First-principles data

HSE06 predicts that Ca1 Mg1 Te2 [P3m1] has a calculated smallest direct gap of 2.50 eV.

r2SCAN predicts that LaYMgO4 [Cmcm] has a calculated smallest direct gap of 3.12 eV.

r2SCAN predicts that Ba1 Cu2 O3 [Fdd2] has a calculated smallest direct gap of 0.61 eV.

HSE06 gives Br1 Cr2 I1 Se2 [Pmm2] a calculated smallest direct gap of 1.05 eV.

r2SCAN+U gives YMnInO5 [Pnma] a calculated smallest direct gap of 1.26 eV.

r2SCAN predicts that ordered Ba0.4Sr0.6O [C2/m] has a calculated smallest direct gap of 3.15 eV.

HSE06+D3 gives C6ON4Se4 [Cm] a calculated smallest direct gap of 1.42 eV, a volumetric mass density of 3.26 g/cm3 and an E_compound − E_competing phases of 551 meV per atom.

HSE06 predicts that Mn2 Na4 Rh1 S10 Sc3 [P3m1] has a calculated smallest direct gap of 2.54 eV.

HSE06 predicts that Ba1 Fe3 Mn1 O7 [C2] has a calculated smallest direct gap of 2.89 eV, a volumetric mass density of 4.95 g/cm3 and an E_compound − E_competing phases of 8 meV per atom.

r2SCAN gives F7 K1 Ti2 [I4/mmm] a calculated smallest direct gap of 1.25 eV.

r2SCAN predicts that Ge1 N1 [P6_3/mmc] has a calculated smallest direct gap of 1.29 eV.

r2SCAN+U+rVV10 gives Fe1 H1 Mn1 O3 [Pmmn] a calculated smallest direct gap of 1.15 eV.